Computed values

| Crystal | System | Method | Remark | Electric quadrupole coupling constant C_Q of the ²H nucleus [MHz] | Quadrupolar asymmetry |
|---|---|---|---|---|---|
| Ga-Zn-O in the amorphous phase (Ga:Zn at. ratio 5:1) | H atom (neighbours Ga at 1.56 Å (which has 3 O); nearest O at 2.36 and 2.68 Å) at an O vacancy with one H 3.9 Å away (charge +1; as H on metal; the missing O was bonded to 3 Ga; the metals nearest to the vacant site are Ga at 1.8 Å, Ga at 2.1 Å, Ga at 2.4 Å, Ga at 2.9 Å and Ga at 3.2 Å) | LAK on r2SCAN geometries | such values missed their lab check, which had only other elements; a learned potential made the glass | 0.076 | 0.07 |